Simulation summary

GGA-PBEsol predicts that ordered Mg$_{0.75}$Zn$_{0.25}$O (P3m1) has a hole conductivity effective mass (directional harmonic mean) of 1.008 m_0.